Computed values

La3Al4Ge2 (C2/m, monoclinic) / PET-OMat-S (machine-learned potential) (remark: without LO-TO splitting) / ω_max(Γ) 416 cm^-1
SnZnSSe (P3m1) / rVV10 (remark: without LO-TO splitting) / ω_max(Γ) 312 cm^-1
MgAgCl3 (P21/m, monoclinic) / PBEsol (remark: without LO-TO splitting) / ω_max(Γ) 340 cm^-1
Ta8Au (I4/mmm, tetragonal) / PET-OMAD-S (machine-learned potential) (remark: without LO-TO splitting) / ω_max(Γ) 165 cm^-1
CrCo2 (Cmcm, orthorhombic) / PBEsol (remark: without LO-TO splitting) / ω_max(Γ) 319 cm^-1
Y2O2BrI (P4mm, tetragonal) / LDA (remark: without LO-TO splitting) / ω_max(Γ) 539 cm^-1
Ag3Sn4 (C2/m) / SevenNet-l3i5 (machine-learned potential) (remark: without LO-TO splitting) / ω_max(Γ) 136 cm^-1
Sb5Se8 (F-43m, cubic) / PBEsol (remark: without LO-TO splitting) / ω_max(Γ) 192 cm^-1
Na2PdCl6 (R-3) / SevenNet-0+D3(BJ) (machine-learned potential) (remark: without LO-TO splitting) / ω_max(Γ) 317 cm^-1
NbPtAu (Cmcm) / PBEsol (remark: without LO-TO splitting) / ω_max(Γ) 215 cm^-1
TiNb2Sn (F-43m, cubic) / PBEsol (remark: without LO-TO splitting) / ω_max(Γ) 242 cm^-1
Ta2Nb5 (I4/mmm, tetragonal) / MACE-MPA-0 (machine-learned potential) (remark: without LO-TO splitting) / ω_max(Γ) 207 cm^-1